Q: What does GGA-PBEsol give for CuAu-ordered GaP₀.₅As₀.₅ (-0.5% uniaxial strain along [001])?
A: The strain energy is 0.166 meV/atom and the uniaxial tensile stress (negative in compression) is -0.438 GPa.

Q: What does DFT-LDA give for ordered Al₀.₅Ga₀.₅Bi (P4̄m2, #115)?
A: The density of states within about 0.2 eV of the Fermi energy is 0.311 states/eV per atom.